Simulation summary

## monoclinic HfO2 (space group P21/c), In on Hf's site next to Nb on Hf's site, charge -1, spin 1/2, about C1 symmetry, nucleus: O with 1 Nb at 1.94 Å, 1 Hf at 2.10 Å and 1 In at 2.13 Å, 1.94 Å from the atom with the most spin
PBEsol on HSE06 geometries results
remark: the sign means little, as η is near 1
nuclear quadrupole coupling constant of ¹⁷O: -1.30 MHz